Simulation summary

| formula | case | theory | remark | result |
|---|---|---|---|---|
| acid-promoted hydrolysis of the Si–C linkage in Si(OH)3–C(SiH3)3 (model compound for SiC or SiCO) with aqueous H3O⁺ | 3 further explicit waters, etchant at 1 mol/L, an alternative to the lowest path found, direct path with no adduct | r2SCAN-D4/SMD//B3LYP-D4 | this method missed its lab check; probably too high, as the hydronium must stay beside the bond | Gibbs free energy of activation ΔG‡ at 25 °C for the greatest climb from the reactants or any previously reached minimum 165.2 kJ mol⁻¹ |
| breaking of the Si-N bond by F⁻(aq) in silicon nitride modeled as the cluster SiF3-NHSiH3 | no further explicit waters, etchant at 1 mol/L, associative path | ωB97M-V/SMD//B3LYP-D4 | this method missed its lab check; rough, as its top isn't a saddle; with so few waters the separated reactants lie too high, so the etchant seems too reactive; ωB97M-V's Si-N barriers are far below those from measured etch rates | Gibbs free energy of activation ΔG‡ at 25 °C for the greatest climb from the reactants or any previously reached minimum 220.0 kJ mol⁻¹; log10 of the per-bond transition state theory rate in s⁻¹ at 25 °C in 1 M etchant -25.7; Eyring log(k_2/M⁻¹ s⁻¹) per bond at 25 °C and infinite dilution -5.6 |
| the aqueous cleavage of the Si-O bond of Si(OH)3-OSi(OH)3 (a cluster model of SiO2) by OH⁻ | 2 further explicit waters, etchant at 1 mol/L, associative path | ωB97M-V/C-PCM//B3LYP-D4 | this method missed its lab check | Gibbs free energy of activation ΔG‡ at 25 °C for the greatest climb from the reactants or any previously reached minimum 44.8 kJ mol⁻¹; log10 of the per-bond transition state theory rate in s⁻¹ at 25 °C in 1 M etchant 4.9 |
| aqueous cleavage of the Si-As bond of Si(OH)3-AsH2 (a cluster model of arsenic-doped silicon) by HF2⁻ | 3 further explicit waters, etchant at 1 mol/L, associative path | ωB97M-V/SMD//B3LYP-D4 | this method missed its lab check | Gibbs free energy of activation ΔG‡ at 25 °C for the greatest climb from the reactants or any previously reached minimum 58.2 kJ mol⁻¹; log10 of the per-bond transition state theory rate in s⁻¹ at 25 °C in 1 M etchant 2.6; Eyring log(k_2/M⁻¹ s⁻¹) per bond at 25 °C and infinite dilution 2.6 |
| scission of the germanium–oxygen bond in Ge(OH)3-OSi(OH)3 (a molecular model for the oxide of SiGe) by H3PO4 in water | 3 further explicit waters, etchant at 1 mol/L, associative path | PBE0-D3(BJ)/SMD//B3LYP-D4 | this method missed its lab check | Gibbs free energy of activation ΔG‡ at 25 °C for the greatest climb from the reactants or any previously reached minimum 45.5 kJ mol⁻¹; log10 of the per-bond transition state theory rate in s⁻¹ at 25 °C in 1 M etchant 4.8 |
| oxidation of the Si-Ge bond in the SiGe cluster model SiH(GeH3)(SiH3)-GeH3 by aqueous peracetic acid | 3 further explicit waters, etchant at 1 mol/L, one-step oxidation | ωB97M-V/SMD//B3LYP-D4 | this method missed its lab check; ωB97M-V's barriers for Ge and SiGe are far above those from measured etch rates | Gibbs free energy of activation ΔG‡ at 25 °C for the greatest climb from the reactants or any previously reached minimum 121.9 kJ mol⁻¹; log10 of the per-bond transition state theory rate in s⁻¹ at 25 °C in 1 M etchant -8.6; Eyring log(k_2/M⁻¹ s⁻¹) per bond at 25 °C and infinite dilution -8.6 |
| the aqueous cleavage of the Si-O bond of Si(OSiH3)(OH)F-OSiH3 (a cluster model of SiO2) by OH⁻ | 3 further explicit waters, etchant at 1 mol/L, associative path | ωB97M-V/C-PCM//B3LYP-D4 | this method missed its lab check | Gibbs free energy of activation ΔG‡ at 25 °C for the greatest climb from the reactants or any previously reached minimum 53.9 kJ mol⁻¹; log10 of the per-bond transition state theory rate in s⁻¹ at 25 °C in 1 M etchant 3.3 |
| Si(SiH3)(OH)2-H + HF (Si-H cleavage in water, Si cluster model) | 3 further explicit waters, etchant at 1 mol/L, associative path | ωB97M-V/C-PCM//B3LYP-D4 | this method missed its lab check | Gibbs free energy of activation ΔG‡ at 25 °C for the greatest climb from the reactants or any previously reached minimum 66.1 kJ mol⁻¹; log10 of the per-bond transition state theory rate in s⁻¹ at 25 °C in 1 M etchant 1.2 |
| the aqueous cleavage of the Si-N bond of Si(NH2)3-N(SiH3)2 (a cluster model of silicon nitride) by water (helped by H2PO4⁻) | 3 further explicit waters, etchant at 1 mol/L, associative path | r2SCAN-D4/SMD//B3LYP-D4 | this method missed its lab check; probably overstates the barrier, as another protonated group would leave first; a lower path may exist; ωB97M-V's Si-N barriers are far below those from measured etch rates | effective activation Gibbs energy at 25 °C (maximum rise above the lowest preceding minimum, reactants and off-path minima included) 123.4 kJ mol⁻¹; log10 of the per-bond transition state theory rate in s⁻¹ at 25 °C in 1 M etchant -8.8 |
| aqueous Si-N scission with OH⁻ as the etching species (Si(NH2)3-NHBH2 cluster for SiBN) | 3 further explicit waters, etchant at 1 mol/L, associative path | ωB97M-V/C-PCM//B3LYP-D4 | this method missed its lab check; ωB97M-V's Si-N barriers are far below those from measured etch rates | Gibbs free energy of activation ΔG‡ at 25 °C for the greatest climb from the reactants or any previously reached minimum 73.1 kJ mol⁻¹; log10 of the per-bond transition state theory rate in s⁻¹ at 25 °C in 1 M etchant 0.0 |
| acid hydrolysis of the Si–N bond in the silicon nitride cluster model Si(NHSiH3)F2-NHSiH3 by H3O⁺ in aqueous solution | 3 further explicit waters, etchant at 1 mol/L, associative path | ωB97M-V/C-PCM//B3LYP-D4 | this method missed its lab check; ωB97M-V's Si-N barriers are far below those from measured etch rates | Gibbs free energy of activation ΔG‡ at 25 °C for the greatest climb from the reactants or any previously reached minimum 53.4 kJ mol⁻¹; log10 of the per-bond transition state theory rate in s⁻¹ at 25 °C in 1 M etchant 3.4 |
| the aqueous cleavage of the Si-O bond of SiF3-OSiH3 (a cluster model of SiO2) by HO2⁻ (keeping its O-O bond) | 3 further explicit waters, etchant at 1 mol/L, associative path | r2SCAN-D4/SMD//B3LYP-D4 | this method missed its lab check | effective activation Gibbs energy at 25 °C (maximum rise above the lowest preceding minimum, reactants and off-path minima included) 47.0 kJ mol⁻¹; log10 of the per-bond transition state theory rate in s⁻¹ at 25 °C in 1 M etchant 4.6 |
| the aqueous cleavage of the Si-N bond of Si(OH)3-NHCH3 (a cluster model of SiCN) by HF | 3 further explicit waters, etchant at 1 mol/L, associative path | ωB97M-V/SMD//B3LYP-D4 | this method missed its lab check; ωB97M-V's Si-N barriers are far below those from measured etch rates | Gibbs free energy of activation ΔG‡ at 25 °C for the greatest climb from the reactants or any previously reached minimum 21.0 kJ mol⁻¹; log10 of the per-bond transition state theory rate in s⁻¹ at 25 °C in 1 M etchant 9.1 |
| Ge–Sn bond cleavage in Ge(OH)3-SnH3 (a cluster model of GeSn) by F⁻ in aqueous solution | 3 further explicit waters, etchant at 1 mol/L, an alternative to the lowest path found, associative path | ωB97M-V/SMD//B3LYP-D4 | this method missed its lab check | Gibbs free energy of activation ΔG‡ at 25 °C for the greatest climb from the reactants or any previously reached minimum 129.8 kJ mol⁻¹ |
| cleavage of the Si–Si bond in the Si cluster model SiF3-SiH3 by HF in water | 3 further explicit waters, etchant at 1 mol/L, associative path | LC-ωPBE-D3(BJ)/SMD//B3LYP-D4 | this method missed its lab check; a lower path may exist | Gibbs free energy of activation ΔG‡ at 25 °C for the greatest climb from the reactants or any previously reached minimum 121.4 kJ mol⁻¹; log10 of the per-bond transition state theory rate in s⁻¹ at 25 °C in 1 M etchant -8.5 |
| Si–H oxidation in Si(SiH3)(OH)2–H (Si cluster model) by CH3CO3H(aq) | 3 further explicit waters, etchant at 1 mol/L, multistep oxidation | ωB97M-V/SMD//B3LYP-D4 | this method missed its lab check | Gibbs free energy of activation ΔG‡ at 25 °C for the greatest climb from the reactants or any previously reached minimum 103.1 kJ mol⁻¹; log10 of the per-bond transition state theory rate in s⁻¹ at 25 °C in 1 M etchant -5.3; Eyring log(k_2/M⁻¹ s⁻¹) per bond at 25 °C and infinite dilution -5.3 |